Simulation summary

With r²SCAN molecular dynamics, we obtain for the recoil ejection of Si from the surface of clean Si0.5Ge0.5(100) p(2x2) slab with tilted dimers (kick 25° from the outward normal at a random open azimuth to the Si atom, which has 3 Si-Ge bonds to the surface and lies 0.88 Å below the highest atom, 1.22 nm² cell at 0 K) (remark: not checked against measurements) an outward kinetic energy left to the Si once it has escaped (estimated after a recoil of 6.818 eV) of 0.23 eV and an outward kinetic energy left to the Si once it has escaped (estimated after a recoil of 9.511 eV) of 2.62 eV.